Simulation summary

F-Ge(100) surface (2×1, 1 F on each dimer atom), etch step (*Ge)2(*GeF)GeF + HCl(g) → (*Ge)2GeClF + *GeHF (HCl breaking the Ge-Ge dimer bond), 1.28 nm² cell | r2SCAN+rVV10 | zero-point vibrational energy (ZPVE) correction to the barrier height from the adsorbed state: -0.05 eV | transition-state ZPVE relative to that of the separated reactants: 0.00 eV | ΔZPE for reactant adsorption: 0.05 eV | ΔZPE_rxn (separated reactants → product): 0.06 eV